Computed values

r2SCAN+rVV10 run on restructured, hydroxylated h-La2O3(0001) surface bearing OH, after uptake of 1.7 HCl molecules per nm², 1.20 nm² cell (remark: a rebuilt layer, which a real surface needn't reach; from a provisional projection) finished: mean H-La ICOHP (added H bonded to 1 La and 1 O) = -0.29 eV, mean H-La bond order ICOBI (added H bonded to 1 La and 1 O) = 0.02, mean H-O ICOHP (added H bonded to 1 La and 1 O) = -9.27 eV, mean H-O bond order ICOBI (added H bonded to 1 La and 1 O) = 0.69